* Zr2TiS3Se3 [R3]: PET-OMAD-S+D3(BJ) (machine-learned potential) B0 47 GPa